Computed values

We ran rev-vdW-DF2 on the dissociation of adsorbed CH$_{3}$CH$_{2}$I into adsorbed C$_{2}$H$_{5}$ and I on Ru(0001) with 1.3 preadsorbed ethylbenzene molecules per nm² (1.59 nm² cell, PhEt: ethylbenzene) (remark: this method missed its lab check on clean surfaces' barriers; any barrier to entering the layer is left out) and found that its transition-state level on the energy profile, with the gas-phase reactant as zero is -0.85 eV.
We ran RPBE//rev-vdW-DF2 on the reaction H2O2* → OOH* + H* on Mo(110) precovered with 10.7 O per nm² (1.12 nm² cell) (remark: the layer has a lower arrangement that the search missed; any barrier to entering the layer is left out; only an estimate, as no saddle converged) and found that its transition-state level on the energy profile, with the gas-phase reactant as zero is 0.92 eV.
When the reaction HCOOH* → COOH* + H* on Ir(111) precovered with 2.9 PF3 per nm² (1.03 nm² cell) is calculated with r²SCAN+rVV10//rev-vdW-DF2 (remark: the same calculation in rev-vdW-DF2 missed its lab check on clean surfaces' barriers; any barrier to entering the layer is left out), the transition-state level on the energy profile, with the gas-phase reactant as zero is -0.36 eV.
We ran RPBE//rev-vdW-DF2 on the reaction Ni(CH2CHCH2)(Cp)* → Ni(CH2CHCH)(Cp)* + H* on Ni/Si-terminated NiSi(111) precovered with 3.5 CH3 per nm² (A = 1.16 nm²) (remark: the layer rearranges into a higher form than its reference, and a lower one may exist; DFT didn't follow the whole path) and found that its transition-state level on the energy profile, with the gas-phase reactant as zero is 1.63 eV.
We ran rev-vdW-DF2 on the reaction Rh(MeCp)(chd)* → Rh(MeCp)* + chd* on Rh(211) precovered with 11.2 H per nm² (1.78 nm² cell, chd: 1,3-cyclohexadiene) (remark: this method missed its lab check on clean surfaces' barriers; DFT didn't follow the whole path; an earlier saddle may be higher) and found that its transition-state level on the energy profile, with the gas-phase reactant as zero is -1.52 eV.
We ran rev-vdW-DF2 on the reaction SiI3CH3* → SiI2CH3* + I* on Sc/Si-terminated ScSi(010) (axes c < a < b) (remark: this method missed its lab check; it probably has a faster way to split; an earlier saddle may be higher; a reactant or product has no intact minimum) and found that its transition-state level on the energy profile, with the gas-phase reactant as zero is -2.83 eV.
When the reaction Si2Cl6* → 2 SiCl3* on Si-terminated tetragonal MoSi2(112) precovered with 16.9 Si per nm² (A = 1.24 nm²) is calculated with rev-vdW-DF2 (remark: this method missed its lab check on clean surfaces' barriers; the layer has a lower arrangement that the search missed; the surface itself rearranges; counts from the reactant's rearranged layer; a lower path, on which other bonds change too, may exist; DFT didn't follow the whole path), the transition-state level on the energy profile, with the gas-phase reactant as zero is 0.09 eV.